Calculated properties

HSE06 hybrid DFT gives Cu2CdI4 (space group P-42m, #111) (remark: without LO-TO splitting) a highest-frequency Γ mode without LO–TO splitting of 140 cm-1. r2SCAN meta-GGA predicts that InGa2BAs3P (space group Cm, #8) has a mean atomic volume of 21.0 Å³ per atom. AM05 gives Al4Sb3As (space group R-3m, #166) (under an applied pressure of 6 GPa) a DOS within ~0.2 eV of E_F of 0.375 states/eV per atom. G0W0+BSE predicts that AlB4N5 (space group I-4m2) (+1% uniaxial strain along [110]) has a lowest direct exciton binding energy of 0.375 eV and an index of refraction n at a wavelength of 589 nm accounting for electron-hole attraction of 2.141. mBEEF predicts that antiperovskite Mn4N (under an applied pressure of 6 GPa) has a magnetization M of 2.77 μ_B/atom. When Mn4N (Pm-3m) at ambient pressure is measured, the saturation moment per atom is 0.2 μB (0 K). r2SCAN meta-GGA predicts that Si7Ge9 (space group P3m1, #156) has a mean atomic volume of 21.5 Å³ per atom. AM05 gives YNbO4 (space group F-43m, #216) a ⟨ε_∞⟩ of 2.343, a zero-frequency electronic refractive index (directional average) of 1.531 and an optical birefringence (extraordinary minus ordinary) of 0.000. HSE06 hybrid DFT predicts that GaRhF6 (space group R-3) has a mean atomic volume of 12.1 Å³ per atom.